DFT results

At the DFT (LDA) level, the (11-20) surface plane of AgSrBa2 [R3m] (6.8 Å thin film) shows a density of states within about 0.2 eV of the Fermi energy of 0.825 states/eV per atom.